Calculated properties

## gas-to-solid reaction forming one TiSi2(s) from TiCl4(g) and 8 SiH2I2(g), with 4 SiI4(g), 2 SiCl2(g) and 8 H2(g) as by-products
optB88-vdW//rev-vdW-DF2 results
remark: this method missed its lab check, putting depositions too far uphill
electronic reaction energy: 2.84 eV
reaction free energy with each gas at 1 bar (200 °C): 0.42 eV
reaction free energy with each gas at 1 bar (300 °C): -0.02 eV
reaction free energy with each gas at 1 bar (400 °C): -0.47 eV

## reaction Ni(Me-amd)2(g) + 7 CH3CH(CH3)OH(g) → Ni(s) + 7 CH3C(CH3)O(g) + 2 N2(g) + 8 CH4(g), Me-amd: N,N'-dimethylacetamidinate
r2SCAN+rVV10//rev-vdW-DF2 results
remark: this method missed its lab check, putting depositions too far uphill
electronic reaction energy: -1.72 eV
reaction free energy with each gas at 1 bar (200 °C): -9.32 eV
reaction free energy with each gas at 1 bar (300 °C): -10.68 eV
reaction free energy with each gas at 1 bar (400 °C): -12.03 eV

## the reaction 2 MoOCl4(g) + 3 H2(g) → Mo(s) + MoO2Cl2(g) + 6 HCl(g)
rev-vdW-DF2 results
remark: this method missed its lab check, putting depositions too far uphill
electronic reaction energy: 1.09 eV
reaction free energy with each gas at 1 bar (200 °C): -0.42 eV
reaction free energy with each gas at 1 bar (300 °C): -0.74 eV
reaction free energy with each gas at 1 bar (400 °C): -1.04 eV

## reaction 3 MoF5(g) + 6 SiH3CH3(g) → Mo3Si(s) + 5 SiF3CH3(g) + 9 H2(g) + CH3(g)
RPBE//rev-vdW-DF2 results
remark: this method missed its lab check, putting depositions too far uphill
electronic reaction energy: -15.68 eV
reaction free energy with each gas at 1 bar (200 °C): -18.28 eV
reaction free energy with each gas at 1 bar (300 °C): -18.76 eV
reaction free energy with each gas at 1 bar (400 °C): -19.26 eV

## the reaction W(CH3)6(g) + (CH3)2NNH2(g) → W(s) + CH3NCH2(g) + HCN(g) + 5 CH4(g)
r2SCAN+rVV10//rev-vdW-DF2 results
remark: this method missed its lab check, putting depositions too far uphill
electronic reaction energy: -4.17 eV
reaction free energy with each gas at 1 bar (200 °C): -7.67 eV
reaction free energy with each gas at 1 bar (300 °C): -8.34 eV
reaction free energy with each gas at 1 bar (400 °C): -9.00 eV

## the reaction Sc(acac)3(g) + SiH4(g) → ScSi(s) + 9/2 C2H2(g) + 6 CO(g) + 8 H2(g), acac: acetylacetonate
r2SCAN+rVV10//rev-vdW-DF2 results
remark: this method missed its lab check, putting depositions too far uphill
electronic reaction energy: 26.69 eV
reaction free energy with each gas at 1 bar (200 °C): 13.17 eV
reaction free energy with each gas at 1 bar (300 °C): 10.80 eV
reaction free energy with each gas at 1 bar (400 °C): 8.42 eV

## reaction Zr(CH3O)(MeCp)2(CH3)(g) + 2 [Al(N(CH3)2)3]2(g) → ZrAl3(s) + Al(MeCp)(g) + 7/6 cyclo[C(CH2)CHCHCHCH](g) + 12 CH3NCH2(g) + CO(g) + 9 H2(g)
RPBE//rev-vdW-DF2 results
remark: this method missed its lab check, putting depositions too far uphill
electronic reaction energy: 20.70 eV
reaction free energy with each gas at 1 bar (200 °C): 2.32 eV
reaction free energy with each gas at 1 bar (300 °C): -0.88 eV
reaction free energy with each gas at 1 bar (400 °C): -4.08 eV

## reaction Ir(hfac)(CO)2(g) → 5/6 IrF6(s) + 1/6 Ir(s) + 5 C(s) + 2 CO2(g) + HF(g), hfac: hexafluoroacetylacetonate
RPBE//rev-vdW-DF2 results
remark: this method missed its lab check, putting depositions too far uphill
electronic reaction energy: 0.02 eV
reaction free energy with each gas at 1 bar (200 °C): -1.19 eV
reaction free energy with each gas at 1 bar (300 °C): -1.42 eV
reaction free energy with each gas at 1 bar (400 °C): -1.65 eV

## reaction Ir(hfac)(CO)2(g) + 4 CH3CH(CH3)OH(g) → Ir(s) + 4 CH3C(CH3)O(g) + 3/2 C2H2(g) + 4 CO(g) + 6 HF(g), hfac: hexafluoroacetylacetonate
optB88-vdW//rev-vdW-DF2 results
remark: this method missed its lab check, putting depositions too far uphill
electronic reaction energy: 6.33 eV
reaction free energy with each gas at 1 bar (200 °C): -2.63 eV
reaction free energy with each gas at 1 bar (300 °C): -4.30 eV
reaction free energy with each gas at 1 bar (400 °C): -5.98 eV

## the reaction 2 [AlH(CH3)2]2(g) + 1/4 [CuCl]4(g) → CuAl(s) + 2 Al(CH3)3(g) + Al(CH3)2Cl(g) + 2 H2(g)
r2SCAN+rVV10//rev-vdW-DF2 results
remark: this method missed its lab check, putting depositions too far uphill
electronic reaction energy: -0.46 eV
reaction free energy with each gas at 1 bar (200 °C): -2.42 eV
reaction free energy with each gas at 1 bar (300 °C): -2.80 eV
reaction free energy with each gas at 1 bar (400 °C): -3.18 eV

## reaction 2 MoH2Cp2(g) + 15/16 (CH3)2NNH2(g) → Mo2N(s) + 67/16 CpH(g) + 15/16 CH4(g) + 7/8 NH3(g)
optB88-vdW//rev-vdW-DF2 results
remark: this method missed its lab check, putting depositions too far uphill
electronic reaction energy: -2.07 eV
reaction free energy with each gas at 1 bar (200 °C): -4.51 eV
reaction free energy with each gas at 1 bar (300 °C): -5.02 eV
reaction free energy with each gas at 1 bar (400 °C): -5.51 eV

## reaction Pt(acac)2(g) → Pt(s) + 3 C2H4(g) + 4 CO(g) + H2(g), acac: acetylacetonate
RPBE//rev-vdW-DF2 results
remark: this method missed its lab check, putting depositions too far uphill
electronic reaction energy: 4.39 eV
reaction free energy with each gas at 1 bar (200 °C): -1.55 eV
reaction free energy with each gas at 1 bar (300 °C): -2.63 eV
reaction free energy with each gas at 1 bar (400 °C): -3.71 eV

## the reaction Ru(CH3)Cp(CO)2(g) + 23/4 NH3(g) → Ru(s) + 23/4 HCN(g) + 2 CO(g) + 37/4 H2(g) + 1/4 CH4(g)
optB88-vdW//rev-vdW-DF2 results
remark: this method missed its lab check, putting depositions too far uphill
electronic reaction energy: 12.77 eV
reaction free energy with each gas at 1 bar (200 °C): 3.80 eV
reaction free energy with each gas at 1 bar (300 °C): 2.39 eV
reaction free energy with each gas at 1 bar (400 °C): 0.97 eV

## reaction MoF6(g) + 14 SiHCl3(g) → MoSi2(s) + 21/2 SiCl4(g) + 3/2 SiF4(g) + 7 H2(g)
r2SCAN+rVV10//rev-vdW-DF2 results
remark: this method missed its lab check, putting depositions too far uphill
electronic reaction energy: -7.98 eV
reaction free energy with each gas at 1 bar (200 °C): -9.22 eV
reaction free energy with each gas at 1 bar (300 °C): -9.42 eV
reaction free energy with each gas at 1 bar (400 °C): -9.63 eV

## reaction Hf(N(CH3)2)4(g) + 1/3 Si3H8(g) → HfSi(s) + 4 CH3NCH2(g) + 10/3 H2(g)
r2SCAN+rVV10//rev-vdW-DF2 results
remark: this method missed its lab check, putting depositions too far uphill
electronic reaction energy: 5.34 eV
reaction free energy with each gas at 1 bar (200 °C): 0.87 eV
reaction free energy with each gas at 1 bar (300 °C): 0.09 eV
reaction free energy with each gas at 1 bar (400 °C): -0.70 eV

## 5 Ti(CH3CH(CH3)O)4(g) + 3 SiH3N(CH3)2(g) → Ti5Si3(s) + 20 CH3C(CH3)O(g) + 3 CH3NCH2(g) + 16 H2(g)
rev-vdW-DF2 results
remark: this method missed its lab check, putting depositions too far uphill
electronic reaction energy: 33.78 eV
reaction free energy with each gas at 1 bar (200 °C): 7.39 eV
reaction free energy with each gas at 1 bar (300 °C): 2.77 eV
reaction free energy with each gas at 1 bar (400 °C): -1.86 eV